- C7H12N4O5 [P21, no. 4]: r2SCAN+rVV10 electrons per atom (filled shells, C 2p) 2.5, band centre from the valence band top (filled shells, C 2p) -5.46 eV, electrons per atom (filled shells, H 1s) 0.6, band centre from the valence band top (filled shells, H 1s) -5.60 eV, electrons per atom (filled shells, O 2p) 4.7, band centre from the valence band top (filled shells, O 2p) -3.48 eV
- Ca5Si2As [I4/mcm, no. 140]: DFT-r2SCAN mean Bader basin volume (Ca) 16.1 Å³, mean Bader basin volume (Si) 37.6 Å³, mean Bader basin volume (As) 47.8 Å³
- La2PH3 [P-3m1, no. 164]: DFT-r2SCAN field gradient Vzz (La) -0.23 ×10²¹ V/m², field gradient's asymmetry (La) 0.00, quadrupole coupling size (La) 1.12 MHz, highest NQR line (La) 0.241 MHz, field gradient Vzz (P) -0.47 ×10²¹ V/m², field gradient's asymmetry (P) 0.00
- Ca2MgIr3Si4 [P-4m2]: DFT-r2SCAN mean Bader basin volume (Ca) 12.8 Å³, mean Bader basin volume (Mg) 5.5 Å³, mean Bader basin volume (Ir) 27.3 Å³, mean Bader basin volume (Si) 15.3 Å³
- Cs3TmY2S6 [C2/m, no. 12]: r2SCAN+rVV10 shifted to the HSE06 gap refractive index at long wavelengths 2.17, electronic permittivity 4.70, refractive index at 589 nm 2.26, birefringence at long wavelengths 0.047, birefringence at 589 nm 0.059, Abbe number 16
- Cs2TlSbF6 [R3, no. 146]: DFT-r2SCAN electrons per atom (filled shells, Sb 5s) 1.6, band centre from the valence band top (filled shells, Sb 5s) -5.76 eV, electrons per atom (filled shells, Sb 5p) 1.2, band centre from the valence band top (filled shells, Sb 5p) -4.57 eV, electrons per atom (filled shells, F 2p) 5.7, band centre from the valence band top (filled shells, F 2p) -3.54 eV
- Cs3GaAs2 [P21/c, no. 14]: DFT-HSE06 computed least direct gap 1.53 eV, computed band gap with spin-orbit coupling 1.49 eV
- CuAuSeS3 [P21/m]: DFT-HSE06 computed band gap 1.1 eV
- CsVBr3 [P63/mmc, no. 194]: r2SCAN + SOC orbital moments (spins along c, V) -0.006 μB, orbital moments (spins along b, V) -0.004 μB
- LaNbO4 [Cmc21, no. 36]: DFT-r2SCAN formation energy -3.4 eV/atom
- BaZn2(AsO4)2 [P21/c, no. 14]: DFT-r2SCAN mean Bader charge (Ba) 1.71 e, mean Bader charge (Zn) 1.38 e, mean Bader charge (As) 2.83 e, mean Bader charge (O) -1.27 e
- D019 WCo3 [P63/mmc, no. 194]: DFT-r2SCAN permittivity at 633 nm (ε1) 9.7, permittivity at 633 nm (ε2) 44